aqueous Hf-O scission with F⁻ as the etching species (Hf(OH)3-OHf(OH)3 cluster for HfO2) (pathway with the entering group first bound to the metal, at 1 M etchant with 4 more explicit waters) was studied in PBE0-D3(BJ)/SMD//B3LYP-D4 (remark: this method missed its lab check; the metal has fewer neighbors than in many solids, so may react far more easily than its film; the metal may hold too few waters; ωB97M-V's barriers on metals are below measured ones; forms with a further bridge, which can be much lower, were left out), where its Δ‡G at 25 °C (greatest increase from the reactants or any preceding local minimum) equals 56.9 kJ mol⁻¹ and its log10 of the reaction rate per bond in 1/s from the Eyring equation at 25 °C with 1 M etchant equals 2.8.
Within DLPNO-CCSD(T)/CBS//B3LYP-D4 plus ωB97M-V/SMD solvation, the aqueous oxidation of the Si-H bond of Si(SiH3)3-H (a cluster model of silicon) by peracetic acid (3 further explicit waters, etchant at 1 mol/L, one-step oxidation) (remark: this method missed its lab check; another saddle is lower in this method) is found to have a Δ‡G at 25 °C (greatest increase from the reactants or any preceding local minimum) of 141.4 kJ mol⁻¹ and a log10 of the reaction rate per bond in 1/s from the Eyring equation at 25 °C with 1 M etchant of -12.0.
the aqueous cleavage of the Si-Si bond of SiF3-SiH2CH3 (a cluster model of carbon-doped silicon) by HF (3 further explicit waters, etchant at 1 mol/L, associative path) was studied in DLPNO-CCSD(T)/CBS//B3LYP-D4 plus ωB97M-V/SMD solvation (remark: this method missed its lab check), where its Δ‡G at 25 °C (greatest increase from the reactants or any preceding local minimum) equals 140.1 kJ mol⁻¹ and its log10 of the reaction rate per bond in 1/s from the Eyring equation at 25 °C with 1 M etchant equals -11.7.
Within ωB97M-V/SMD//B3LYP-D4, aqueous H2O2 oxidation, with NH3 participating, of the Si–Ge bond in a cluster mimicking SiGe (Si(GeH3)2(OH)-GeH3) (microsolvated by 3 additional waters, 1 M etchant with its components preassociated, oxidation via a stepwise route) (remark: this method missed its lab check; ωB97M-V's barriers for Ge and SiGe are far above those from measured etch rates) is found to have a Δ‡G at 25 °C (greatest increase from the reactants or any preceding local minimum) of 68.7 kJ mol⁻¹ and a log10 of the Eyring rate constant per bond (s⁻¹) at 25 °C and 1 M preassociated etchant of 0.8.